PBE0-D3(BJ) predicts that the gas-phase reaction cyclo[C(CH2CH3)(SiCl3)CHCHCHCH] → cyclo[C(CHCH3)CHCHCHCH] + SiHCl3 has a magnitude of the imaginary frequency at the transition state of 411 cm-1, a transition-state C–H bond length for the bond being broken of 1.756 Å, a transition-state Si–C bond length for the bond being broken of 2.346 Å and a d_TS(Si-H), forming bond of 1.53 Å.
r²SCAN+rVV10 predicts that the reaction SiH3CH3(g) → SiH2CH3* + H* (dissociative adsorption) at two neighbouring rebonded atoms at a step's foot (bare Si and bare Si) on clean vicinal Si(001)-2×1 with rebonded SB steps (4.73 nm² surface cell) (remark: the steps were kept buckled, though a level form with spins is lower in some methods) has a transition-state interatomic distance of the Si–Si bond made in the reaction of 3.08 Å, a d(H–Si) at the TS (bond formed) of 1.74 Å, a d(Si–H) at the TS (bond cleaved) of 1.67 Å and a minimum possible magnitude of the imaginary frequency at the saddle point of 113 cm-1.
hybrid DFT (HSE06) gives fluorine incorporated in place of oxygen in an amorphous Ga-Zn-O network (Ga-to-Zn ratio of 1 to 5) (E_F = E_C, relative to ½F₂ and ½O₂, O site with Zn neighbors at 1.82, 2.05, 2.12 and 2.18 Å in the pristine host) (remark: a learned potential made the glass; not checked against measurements; one site in one model) an E_form, charge state +1 of -0.65 eV and an E_form, charge state -1 of -0.33 eV.
rev-vdW-DF2 predicts that the (112) surface plane of tungsten silicide (WSi₂) (I4/mmm) (outer planes as cut: Si/W/Si/Si at depths of 0.0/0.7/1.3/2.0 Å, axes: 3.2 × 3.2 × 7.9 Å) (remark: not checked against measurements) has an E_surf of 2.59 J/m2.
hybrid DFT (HSE06) predicts that O-vacancy defect near the interface of an amorphous SiO₂ film on amorphous InGaZnO₄ (model #2) (site in the amorphous SiO₂ film, 0.4 Å off interface 1, bonds to 2 indium and 1 silicon) (remark: one site in one model; shallow levels aren't counted; includes a wider rearrangement of the stack) has a stable charge state at the a-InGaZnO₄ VBM of 2 e and a q(E_F = E_CBM), a-InGaZnO₄ of 0.00 e.
transition-state theory on r²SCAN+rVV10 predicts that the reaction [C2H3O2]* + RuCp2 → C5H5* + [C2H3O2]Ru(C5H5) (RuCp2 = bis(cyclopentadienyl)ruthenium) at a full inhibitor layer of acetic acid (bound by AcOH + OH* → C2H3O2* + H2O; 3.4 per nm²), less one molecule per cell, on amorphous SiO₂ surface with an OH density of 4.1 nm⁻² (10 Pa gas pressure, 1.45 nm² cell) (remark: not checked against measurements; from a constrained structure, not a true saddle; one patch of a glass that a learned potential made; the slab has a lower form; with estimated vibrations) has a log10 of the frequency factor for reaction of the adsorbed molecule in s⁻¹ at 250 °C of 11.6 and a base-10 logarithm of the unimolecular rate constant from the adsorbed state in s⁻¹ at 250 °C of -17.0.
r²SCAN-D4//ωB97X-D3(BJ) predicts that the gas-phase dissociative ionization e⁻ + HfI(NMe2) → HfI + NMe2⁺ + 2 e⁻ (remark: not checked against measurements; a ground state's spin is unsure; the ion is taken intact, though it has a lower isomer) has a thermochemical threshold at 0 K of 12.75 eV.
DFT (r2SCAN) predicts that Pd_Si in beta-trisilicon tetranitride (net magnetization 3 μB (q = -1), 2 μB (q = -2)) (remark: the spin is unsure; such barriers missed their lab check, and real ones can be far lower) has a Marcus-theory energy barrier to electron capture, initial charge -1 of 1.58 eV and a Marcus hole-capture barrier, q = -2 of 0.92 eV.